{"compound": "InGaZnO4 (amorphous, low density, 5.53 g/cm³)", "system": "Ga atom (bonded to 4 O; 3.04 Å from the defect) at an O vacancy (charge +2; the missing O was bonded to 1 Ga and 2 Zn; nearest metals Zn at 2.3 Å, Ga at 2.3 Å, Ga at 3.0 Å, Zn at 3.2 Å and Ga at 3.8 Å)", "method": "DFT (r2SCAN)", "remark": "not checked against measurements; a learned potential made the glass; includes a lasting rearrangement of the glass; without the cell's charged background, about 0.2 eV higher per unit of positive charge; with the core hole its sign may differ", "initial-state contribution to the Ga 1s binding energy shift from the average over Ga atoms in the defect-free film [eV]": -0.07, "Ga 1s binding energy shift in the initial-state approximation, relative to the same atom without the defect [eV]": 0.05}